Simulation summary

With GW (G0W0 from PBEsol), we obtain for GeTiO4 in Cmmm a calculated band-gap energy of 2.81 eV. Calculations on scandium aluminate (ScAlO3) in #160 with LDA yield a calculated band-gap energy of 3.90 eV. With HSE03, we obtain for titanium dioxide (TiO2) in #154 (at the lattice parameters of SnO2) a calculated band-gap energy of 4.92 eV. In experiments on unstrained TiO2 (anatase, I41/amd), the band gap is 3.2 eV (bulk value). Calculations on NiScO3 in #99 with r2SCAN yield a calculated band-gap energy of 0.00 eV. With GW (G0W0 from PBE), we obtain for AlScB2N4 in #156 a calculated band-gap energy of 3.14 eV. Calculations on RhNb in #51 with rev-vdW-DF2 yield a calculated band-gap energy of 0.00 eV. Measurements on RhNb (Pmma) find a band gap of 0 eV (B19, a metal, no gap). With PBE+D3(BJ), we obtain for Mo3NbS4Se4 in #156 (under biaxial strain of +3% in the (0001) plane) a calculated band-gap energy of 0.00 eV. With HSE06, we obtain for chalcopyrite copper indium diselenide in #122 (shear strain of +1.5% between the [100] and [001] directions) a calculated band-gap energy of 0.74 eV. In experiments on unstrained CuInSe2 (chalcopyrite, I-42d), the band gap is 1.02 eV (approximate). With PBE, we obtain for Cs2YAuCl6 in Fm-3m a calculated band-gap energy of 2.01 eV. With PBEsol, we obtain for Mn3AlC in Pm-3m (-1.6% uniaxial strain along [110]) a calculated band-gap energy of 0.00 eV. Calculations on Zn3SeTe2 in #119 (+2.4% [001] uniaxial strain, lateral dimensions fixed) with PBE0@PBE yield a calculated band-gap energy of 2.55 eV. With revTPSS, we obtain for NiPd3GeSi3 in #6 a calculated band-gap energy of 0.00 eV.